Simulation summary

Q: What does r2SCAN give for Fr4HgP2 (#166)?
A: The density is 5.773 g/cm³, the mean distance to the nearest neighbour is 3.135 Å, the lattice constant a is 6.330 Å, the lattice constant c is 28.72 Å and the mean distance from the Hg site to its 2 nearest neighbours is 2.399 Å.